Computed values

According to DFT (PBEsol), tetragonal ordered PbS0.5Se0.5 (space group P4/mmm, tetragonal) (uniaxially strained by +1% along [001]) has a volume of 27.3 Å3/atom.